First-principles data

amorphous Si3N4 with 4.3 NH2 and 4.3 NH per 100 Å² of surface, reaction N-H* + MoCl5 → N-MoCl4* + HCl at a full inhibitor layer of CF3COOH (bound by CF3COOH + NH2* → C2O2F3* + NH3; 3.4 per nm²), less one molecule per cell,, surface cell area 1.16 nm² / rev-vdW-DF2//r2SCAN+rVV10 (remark: not checked against measurements; its edge-sharing tetrahedra may be unusually reactive; one patch of a glass that a learned potential made; the slab has a lower form) / energy of the transition state with respect to the separated reactants 0.38 eV / activation energy from the adsorbed state 1.26 eV / ΔE_TS, inhibited minus uninhibited surface, each at its best site 1.22 eV / energy of the adsorbed products relative to the separated reactants 0.18 eV / reaction energy to the fully separated products, referenced to the separated reactants 0.17 eV
glassy SiO2, reaction Si-O + NH3 → Si-NH2 + H-O of one molecule with one Si-O bond, arithmetic mean across 3 typical bonds / r2SCAN+rVV10 (remark: barely checked against measurements; a learned potential made the glass; probably about 0.2 eV too low, to judge by coupled cluster on molecules) / E_TS (vs. free gas + empty glass) 1.72 eV
bare Ru(0001), reaction Ru(acac)2(CO)2 → Ru(acac)(CO)2* + acac* (Ru(acac)2(CO)2 = bis(acetylacetonato)dicarbonylruthenium) at a full inhibitor layer of (dimethylamino)trimethylsilane (bound by SiMe3(NMe2) → SiC5H14N* + ½ H2; 1.9 per nm²), 1.57 nm² cell / rev-vdW-DF2//r2SCAN+rVV10 (remark: not checked against measurements; from a constrained structure, not a true saddle; the inhibitors move aside, over an unknown barrier) / energy of the transition state with respect to the separated reactants 0.25 eV / activation energy from the adsorbed state 1.08 eV / ΔE_TS, inhibited minus uninhibited surface, each at its best site 2.97 eV
amorphous HfO2 with 6.7 OH per nm², reaction O-[C6H11]* + Hf(NMe2)4 → O-Hf(NMe2)3* + [C6H11]NMe2 (Hf(NMe2)4 = tetrakis(dimethylamido)hafnium) at a full inhibitor layer of 3-hexyne (bound by hexyne + H* → C6H11*; 2.5 per nm²), 1.19 nm² cell / HSE06-D3(BJ)//r2SCAN+rVV10 (remark: not checked against measurements; an unconfirmed saddle; one patch of a glass that a learned potential made) / energy of the transition state with respect to the separated reactants 0.94 eV / activation energy from the adsorbed state 1.72 eV